DFT results

GaIn$_5$P$_2$Sb$_4$ [Cm] | HSE06 | V/N: 30.6 Å³/atom
TaLaPbSrO$_6$ [Cm] | HSE06 | V/N: 15.3 Å³/atom